Relaxed structures from a DFT study of Si on P's site at the Ga core of the perfect 60° dislocation in GaP (F-43m)

They can include metastable forms and reference structures, such as a clean host or a free molecule. Learned potentials proposed many of the starting structures, and made any amorphous part.

The defect in the dipole's cell (Ga288P287Si, net moment 1 μB), relaxed in r2SCAN:
576
Lattice="18.2202 -18.9769 -0.8794 21.7806 18.9769 0.4988 0 0 15.4207" pbc="T T T"
P 22.135 -3.562 -0.003
Ga 17.627 -2.768 -0.018
Ga 24.352 -2.755 -0.004
P 20.075 -6.72 0.143
Ga 22.294 -5.931 0.122
P 15.476 -3.603 0.067
P 19.852 -16.213 0.193
Ga 22.144 -15.416 0.191
P 22.301 -13.043 0.218
Ga 24.575 -12.285 0.234
Ga 17.874 -12.245 0.249
P 17.912 -9.884 0.248
P 24.624 -9.888 0.211
Ga 20.129 -9.087 0.204
Ga 26.879 -9.086 0.248
P 26.881 -6.663 0.184
Ga 15.642 -5.948 0.203
Ga 29.133 -5.779 0.244
P 29.159 -3.32 0.154
Ga 15.511 -15.409 0.254
P 15.656 -13.051 0.309
P 10.662 -0.655 0.265
Ga 13.532 -9.108 0.365
P 13.474 -6.782 0.364
Ga 11.185 -2.924 0.389
Ga 31.592 -2.667 0.444
P 11.333 -9.878 0.49
Ga 9.107 -6.128 0.592
P 38.876 -0.422 0.631
P 6.884 -6.781 0.696
P 9.095 -3.841 0.711
Ga 34.572 0.435 0.693
Ga 4.977 -2.75 0.845
P 32.212 -0.32 0.758
P 35.063 2.77 0.819
Ga 33.126 6.791 0.94
P 5.516 -0.432 1.036
Ga 7.868 0.296 1.046
Ga 1.164 0.42 1.009
Ga 30.895 3.852 1.031
P 30.898 6.14 1.038
P 8.492 2.626 1.107
Ga 28.669 9.883 1.126
P 28.765 2.999 1.157
Ga 10.917 3.31 1.229
P 10.885 5.764 1.21
Ga 26.513 6.794 1.189
P 13.137 9.069 1.23
P 26.468 9.121 1.216
P 24.352 5.938 1.302
Ga 13.132 6.645 1.28
P 19.878 9.073 1.329
Ga 15.392 9.861 1.302
Ga 22.094 9.879 1.306
P 22.145 12.242 1.337
P 15.451 12.253 1.307
Ga 17.718 13.03 1.349
Ga 24.36 13.064 1.3
P 15.634 2.722 1.406
P 22.337 2.745 1.443
Ga 17.85 3.536 1.433
Ga 24.489 3.586 1.354
P 17.704 5.906 1.355
Ga 19.92 6.705 1.353
P 17.902 15.404 1.403
P 24.528 15.42 1.378
Ga 20.191 16.209 1.418
P 13.87 -0.513 1.494
Ga 16.022 0.365 1.587
Ga 22.743 0.398 1.63
P 20.563 -0.423 1.662
P 27.196 -0.35 1.686
P 18.768 -3.571 1.931
Ga 20.957 -2.771 1.893
P 25.585 -3.519 1.968
Ga 14.351 -2.81 1.976
Ga 27.842 -2.669 2.018
Ga 29.079 0.875 2.024
Ga 18.792 -15.406 2.13
Ga 21.199 -12.247 2.147
P 21.248 -9.876 2.133
Ga 23.489 -9.093 2.129
P 16.752 -6.738 2.13
P 23.454 -6.711 2.065
Ga 18.943 -5.931 2.062
Ga 25.691 -5.903 2.088
P 16.544 -16.231 2.167
P 18.957 -13.042 2.168
P 28.001 -9.927 2.195
Ga 16.816 -9.089 2.18
P 30.268 -6.63 2.204
Ga 14.606 -12.231 2.252
P 14.62 -9.893 2.277
Ga 12.374 -6.023 2.308
Ga 32.555 -5.896 2.344
P 12.258 -3.706 2.295
Ga 10.229 -9.146 2.44
P 32.705 -3.502 2.388
P 10.203 -6.844 2.494
Ga 35.054 -2.763 2.462
Ga 5.841 -5.965 2.647
P 35.58 -0.425 2.594
Ga 37.867 0.403 2.575
P 5.926 -3.628 2.748
Ga 8.14 -2.97 2.678
Ga 31.363 0.717 2.735
Ga 34.115 3.658 2.772
P 34.183 5.983 2.841
P 2.199 -0.401 2.931
P 31.916 2.98 2.892
P 8.759 -0.704 3
Ga 4.495 0.409 2.961
P 5.011 2.747 2.996
Ga 7.366 3.469 3.029
P 7.469 5.867 3.048
Ga 29.8 6.855 2.989
P 29.774 9.16 3.038
Ga 27.656 3.769 3.09
P 27.611 6.079 3.115
Ga 9.755 6.617 3.117
Ga 12.013 9.911 3.136
P 12.18 2.606 3.194
P 14.312 5.876 3.229
Ga 23.24 6.729 3.234
P 16.525 9.067 3.237
P 23.19 9.085 3.226
Ga 25.382 9.907 3.158
P 25.412 12.249 3.21
Ga 12.624 0.236 3.312
P 25.584 2.795 3.297
Ga 14.419 3.486 3.295
P 21.049 5.915 3.284
Ga 16.551 6.685 3.271
Ga 18.763 9.861 3.256
P 18.823 12.235 3.274
Ga 21.063 13.037 3.273
P 21.252 15.403 3.336
Ga 23.501 16.237 3.32
P 19.017 2.743 3.383
Ga 21.205 3.552 3.358
P 17.211 -0.429 3.558
P 23.866 -0.422 3.616
Ga 19.389 0.389 3.551
Ga 25.997 0.468 3.562
Ga 17.626 -2.769 3.836
P 15.475 -3.605 3.921
P 22.13 -3.569 3.851
Ga 24.347 -2.765 3.852
P 19.857 -16.212 4.049
Ga 22.146 -15.415 4.047
P 20.073 -6.724 3.998
P 26.884 -6.659 4.04
Ga 22.291 -5.937 3.976
P 29.172 -3.309 4.02
Ga 15.513 -15.414 4.11
P 22.303 -13.043 4.074
Ga 24.577 -12.284 4.089
Ga 17.873 -12.247 4.103
P 17.911 -9.887 4.102
P 24.626 -9.887 4.066
Ga 20.128 -9.089 4.058
Ga 26.881 -9.084 4.104
Ga 15.64 -5.951 4.057
Ga 29.137 -5.773 4.102
P 10.661 -0.654 4.12
P 15.657 -13.055 4.164
Ga 13.53 -9.112 4.218
P 13.473 -6.786 4.218
Ga 11.185 -2.922 4.244
P 11.332 -9.888 4.343
Ga 31.621 -2.652 4.317
Ga 9.106 -6.125 4.447
P 38.896 -0.425 4.493
Ga 34.578 0.424 4.533
P 6.882 -6.774 4.552
P 9.095 -3.838 4.566
P 32.282 -0.331 4.56
Ga 4.974 -2.749 4.701
P 35.073 2.76 4.673
Ga 30.902 3.824 4.843
Ga 33.123 6.778 4.788
P 5.51 -0.431 4.895
Ga 7.864 0.297 4.902
Ga 1.175 0.42 4.868
P 30.898 6.119 4.887
P 8.49 2.627 4.962
P 28.747 3.014 5
Ga 28.664 9.892 4.984
Ga 10.917 3.31 5.084
P 10.886 5.765 5.064
Ga 13.132 6.646 5.134
Ga 26.498 6.812 5.058
P 13.138 9.071 5.083
P 26.462 9.135 5.075
Ga 24.475 3.591 5.221
P 17.706 5.906 5.212
P 24.343 5.943 5.161
Ga 19.923 6.706 5.209
P 19.879 9.075 5.186
Ga 15.392 9.864 5.154
Ga 22.095 9.88 5.163
P 22.144 12.244 5.194
P 15.452 12.258 5.157
Ga 17.721 13.027 5.206
Ga 24.359 13.064 5.154
P 24.524 15.421 5.235
P 13.873 -0.513 5.348
P 15.637 2.721 5.262
P 22.325 2.745 5.303
Ga 17.854 3.535 5.291
P 17.911 15.398 5.266
Ga 20.199 16.208 5.277
Ga 16.027 0.365 5.441
P 20.536 -0.428 5.523
P 27.175 -0.35 5.536
Ga 22.704 0.398 5.504
Ga 20.952 -2.775 5.748
P 18.764 -3.575 5.785
P 25.579 -3.522 5.824
Ga 14.352 -2.81 5.831
Ga 29.082 0.862 5.796
P 23.452 -6.714 5.92
Ga 18.94 -5.934 5.917
Ga 25.688 -5.906 5.943
Ga 27.832 -2.666 5.872
P 16.549 -16.232 6.021
Ga 18.794 -15.406 5.986
P 18.958 -13.043 6.023
Ga 21.199 -12.248 6.002
P 21.247 -9.877 5.988
P 28 -9.929 6.05
Ga 16.814 -9.092 6.034
Ga 23.488 -9.096 5.984
P 16.749 -6.741 5.985
Ga 14.602 -12.235 6.103
P 14.618 -9.896 6.13
P 30.268 -6.634 6.059
P 12.259 -3.706 6.149
Ga 12.374 -6.024 6.162
Ga 32.557 -5.905 6.2
P 32.713 -3.518 6.249
Ga 10.229 -9.148 6.29
P 10.204 -6.846 6.347
Ga 35.057 -2.764 6.323
P 35.596 -0.428 6.441
Ga 37.872 0.402 6.43
Ga 5.841 -5.963 6.504
Ga 8.14 -2.969 6.533
Ga 31.368 0.685 6.494
P 5.927 -3.627 6.604
Ga 34.101 3.648 6.615
P 31.902 2.959 6.726
P 34.179 5.975 6.691
P 2.189 -0.4 6.799
Ga 4.489 0.409 6.823
Ga 29.797 6.854 6.83
P 8.761 -0.704 6.854
P 5.009 2.746 6.854
Ga 7.365 3.468 6.885
Ga 27.65 3.77 6.949
P 7.468 5.865 6.904
P 29.773 9.159 6.887
P 12.18 2.606 7.049
P 27.607 6.081 6.969
Ga 9.755 6.615 6.972
Ga 12.012 9.908 6.99
Ga 25.379 9.914 7.02
Ga 14.42 3.486 7.15
P 14.312 5.876 7.083
P 21.049 5.915 7.143
Ga 16.551 6.687 7.126
Ga 23.24 6.729 7.097
P 16.524 9.071 7.091
P 23.189 9.086 7.084
Ga 18.762 9.864 7.114
P 18.82 12.238 7.136
P 25.411 12.254 7.067
Ga 21.061 13.04 7.132
Ga 12.626 0.236 7.167
P 19.019 2.743 7.244
P 25.58 2.792 7.152
Ga 21.208 3.553 7.223
P 21.246 15.406 7.202
Ga 23.497 16.236 7.18
P 17.207 -0.429 7.418
Ga 19.384 0.389 7.418
Ga 25.986 0.46 7.418
P 23.853 -0.423 7.47
P 22.123 -3.572 7.705
Ga 17.627 -2.769 7.692
Ga 24.337 -2.766 7.706
Ga 22.287 -5.94 7.831
P 15.476 -3.605 7.777
P 19.849 -16.214 7.909
Ga 22.141 -15.417 7.905
P 22.3 -13.045 7.93
Ga 24.574 -12.287 7.945
P 24.623 -9.891 7.921
Ga 20.126 -9.091 7.912
P 20.07 -6.726 7.852
P 26.879 -6.666 7.894
Ga 15.641 -5.95 7.912
P 29.164 -3.32 7.869
Ga 15.512 -15.414 7.959
P 15.656 -13.055 8.016
Ga 17.872 -12.248 7.957
P 17.909 -9.888 7.956
Ga 26.878 -9.089 7.959
Ga 29.132 -5.782 7.956
P 10.663 -0.654 7.974
Ga 13.53 -9.111 8.071
P 13.474 -6.784 8.072
Ga 11.185 -2.923 8.099
P 11.333 -9.885 8.194
Ga 31.61 -2.68 8.172
Ga 9.107 -6.125 8.301
P 32.294 -0.361 8.324
P 6.883 -6.776 8.407
P 9.096 -3.839 8.42
P 38.858 -0.418 8.373
Ga 34.585 0.419 8.372
P 35.073 2.757 8.516
Ga 4.976 -2.75 8.557
Ga 33.121 6.782 8.634
Ga 1.153 0.42 8.736
Ga 30.886 3.839 8.658
P 30.895 6.131 8.731
P 5.514 -0.432 8.75
Ga 7.866 0.296 8.757
P 8.491 2.626 8.818
Ga 28.667 9.889 8.837
P 28.736 3.038 8.861
Ga 10.917 3.309 8.939
P 10.885 5.763 8.919
Ga 26.502 6.812 8.916
P 13.137 9.067 8.937
P 26.464 9.135 8.932
P 24.35 5.938 9.021
Ga 13.132 6.644 8.988
P 19.878 9.074 9.041
Ga 15.391 9.863 9.011
Ga 22.094 9.88 9.019
P 22.145 12.243 9.049
P 15.448 12.256 9.017
Ga 24.36 13.063 9.012
P 15.635 2.722 9.118
Ga 17.851 3.536 9.147
Ga 24.498 3.584 9.092
P 17.704 5.907 9.067
Ga 19.921 6.706 9.066
Ga 17.714 13.034 9.068
P 17.892 15.41 9.142
P 24.527 15.42 9.091
Ga 20.182 16.212 9.142
P 13.872 -0.512 9.204
P 22.341 2.747 9.167
Ga 16.024 0.365 9.3
P 20.548 -0.425 9.385
P 27.157 -0.368 9.369
Ga 22.72 0.399 9.371
P 18.766 -3.573 9.642
Ga 20.954 -2.773 9.606
Ga 29.05 0.866 9.614
P 25.565 -3.531 9.676
Ga 14.353 -2.809 9.686
Ga 27.815 -2.683 9.713
Ga 18.782 -15.408 9.844
P 21.243 -9.88 9.843
Ga 23.484 -9.101 9.839
P 16.751 -6.738 9.84
P 23.445 -6.72 9.774
Ga 18.942 -5.932 9.772
Ga 25.68 -5.915 9.797
P 16.528 -16.231 9.883
P 18.951 -13.044 9.879
Ga 21.194 -12.251 9.857
P 27.997 -9.935 9.905
Ga 16.816 -9.089 9.889
P 30.262 -6.648 9.912
Ga 14.605 -12.23 9.955
P 14.619 -9.892 9.984
Ga 12.376 -6.023 10.017
P 12.259 -3.705 10.004
Ga 10.232 -9.146 10.144
Ga 32.546 -5.901 10.058
P 32.669 -3.516 10.132
P 10.206 -6.843 10.202
Ga 35.008 -2.754 10.195
Ga 31.414 0.73 10.199
Ga 37.808 0.407 10.313
Ga 5.843 -5.966 10.359
Ga 8.142 -2.97 10.388
P 35.481 -0.403 10.354
P 5.929 -3.63 10.459
P 31.906 2.99 10.54
Ga 34.111 3.66 10.453
P 34.181 5.985 10.539
P 8.762 -0.705 10.709
P 2.195 -0.403 10.65
Ga 4.492 0.408 10.676
P 5.009 2.745 10.709
Ga 7.365 3.467 10.74
Ga 29.804 6.857 10.684
P 29.778 9.162 10.743
Ga 27.694 3.789 10.824
P 7.466 5.863 10.759
P 27.613 6.094 10.833
Ga 9.753 6.612 10.826
Ga 12.01 9.901 10.843
P 12.179 2.605 10.904
P 14.31 5.876 10.939
P 16.523 9.069 10.947
P 23.19 9.086 10.939
Ga 25.382 9.909 10.877
P 25.413 12.25 10.924
Ga 12.625 0.236 11.023
P 25.625 2.78 11.016
Ga 14.418 3.487 11.006
P 21.05 5.915 10.998
Ga 16.549 6.686 10.981
Ga 23.242 6.731 10.95
Ga 18.761 9.862 10.968
P 18.821 12.235 10.988
Ga 21.062 13.037 10.986
Ga 23.499 16.235 11.033
P 19.019 2.744 11.099
Ga 21.208 3.553 11.077
P 21.25 15.402 11.053
P 17.209 -0.428 11.274
P 23.882 -0.418 11.341
Ga 19.387 0.39 11.275
Ga 26.037 0.431 11.293
Ga 17.628 -2.768 11.548
P 15.477 -3.603 11.633
P 22.129 -3.569 11.562
Ga 24.345 -2.763 11.567
P 20.072 -6.723 11.708
P 26.861 -6.688 11.749
Ga 22.29 -5.937 11.687
P 29.109 -3.394 11.713
P 19.848 -16.214 11.761
Ga 15.505 -15.401 11.821
Ga 22.14 -15.418 11.758
P 22.297 -13.047 11.784
Ga 24.571 -12.292 11.8
Ga 17.872 -12.244 11.813
P 17.91 -9.884 11.812
P 24.616 -9.898 11.777
Ga 20.127 -9.089 11.768
Ga 26.869 -9.102 11.815
Ga 15.643 -5.948 11.768
Ga 29.107 -5.821 11.807
P 10.662 -0.655 11.83
P 15.653 -13.045 11.874
Ga 13.534 -9.107 11.927
P 13.475 -6.782 11.928
P 11.337 -9.879 12.05
Ga 11.186 -2.924 11.954
Ga 31.478 -2.698 12.036
Ga 9.108 -6.127 12.157
P 38.868 -0.424 12.21
Si 31.878 -0.328 12.249
P 6.885 -6.779 12.263
P 9.096 -3.84 12.276
Ga 34.435 0.502 12.289
Ga 29.323 0.719 12.317
Ga 4.977 -2.751 12.411
P 35.048 2.797 12.387
Ga 30.925 3.849 12.497
Ga 33.134 6.79 12.488
P 5.516 -0.433 12.604
Ga 7.867 0.295 12.611
Ga 1.159 0.419 12.581
P 30.91 6.137 12.585
P 8.491 2.625 12.673
P 28.815 2.981 12.704
Ga 28.67 9.886 12.694
Ga 10.917 3.309 12.795
P 10.884 5.763 12.775
Ga 13.131 6.645 12.844
Ga 26.507 6.809 12.779
P 13.135 9.068 12.794
P 26.466 9.132 12.793
Ga 24.497 3.585 12.919
P 17.704 5.907 12.922
P 24.352 5.939 12.872
Ga 19.921 6.706 12.919
P 19.878 9.073 12.895
Ga 15.39 9.864 12.866
Ga 22.094 9.879 12.873
P 22.146 12.241 12.903
P 15.447 12.256 12.871
Ga 17.715 13.028 12.918
Ga 24.361 13.062 12.866
P 24.529 15.419 12.944
P 15.634 2.722 12.973
P 22.342 2.746 13.016
Ga 17.85 3.536 13.001
P 17.898 15.401 12.979
Ga 20.186 16.207 12.989
P 13.871 -0.513 13.06
P 20.554 -0.423 13.241
P 27.382 -0.319 13.218
Ga 16.023 0.365 13.154
Ga 22.728 0.398 13.228
P 18.769 -3.571 13.497
P 25.581 -3.516 13.536
Ga 14.352 -2.81 13.542
Ga 20.957 -2.771 13.461
P 23.452 -6.712 13.631
Ga 18.944 -5.929 13.628
Ga 27.829 -2.659 13.561
P 16.533 -16.231 13.732
Ga 18.785 -15.406 13.696
P 18.953 -13.042 13.734
Ga 21.196 -12.248 13.713
P 21.246 -9.876 13.699
Ga 16.819 -9.085 13.746
Ga 23.487 -9.095 13.695
P 16.753 -6.735 13.696
Ga 25.689 -5.903 13.654
Ga 14.613 -12.22 13.818
P 14.622 -9.884 13.843
P 27.998 -9.934 13.761
P 30.262 -6.643 13.769
Ga 12.375 -6.025 13.873
Ga 32.551 -5.906 13.917
P 12.258 -3.707 13.86
P 32.683 -3.521 13.946
Ga 10.231 -9.151 14.002
Ga 35.024 -2.761 14.024
P 10.204 -6.848 14.058
P 35.519 -0.412 14.146
Ga 37.831 0.405 14.138
Ga 5.843 -5.966 14.214
Ga 8.142 -2.97 14.243
P 5.929 -3.63 14.314
Ga 31.687 0.815 14.282
Ga 34.124 3.694 14.341
P 34.184 6.011 14.408
P 2.197 -0.403 14.499
Ga 4.494 0.408 14.528
P 31.889 3.079 14.458
Ga 29.804 6.841 14.542
P 8.762 -0.705 14.564
P 5.01 2.746 14.562
Ga 7.365 3.467 14.595
Ga 27.7 3.707 14.646
P 7.467 5.864 14.614
P 29.777 9.148 14.598
P 27.628 6.034 14.671
Ga 9.754 6.613 14.683
Ga 12.01 9.904 14.703
Ga 25.381 9.912 14.731
P 12.179 2.605 14.76
P 14.31 5.877 14.794
Ga 16.549 6.686 14.836
Ga 23.24 6.728 14.801
P 16.523 9.069 14.802
P 23.191 9.085 14.793
Ga 18.761 9.861 14.822
P 18.822 12.234 14.841
P 25.413 12.252 14.779
Ga 21.062 13.037 14.839
Ga 12.624 0.236 14.878
P 25.607 2.79 14.853
Ga 14.417 3.487 14.861
Ga 21.207 3.554 14.925
P 21.049 5.916 14.851
P 21.251 15.401 14.904
Ga 23.501 16.235 14.886
P 19.019 2.744 14.951
P 17.208 -0.428 15.128
Ga 19.385 0.389 15.126
Ga 26.113 0.477 15.077
P 23.944 -0.405 15.166
